Formula	System	Theory	Sn-N distance (bond to the leaving group) [Å]
the intermediate in the aqueous cleavage of the Sn-N bond of SnF3-NHSn(OH)3 (a cluster model of the oxidised surface of a nitride of Sn) by HCl	3 further explicit waters, etchant at 1 mol/L, its parts already together, a path on which the metal first binds the new group; at this point: with the bond whole and a new group other than water on the metal	B3LYP-D4/C-PCM	2.173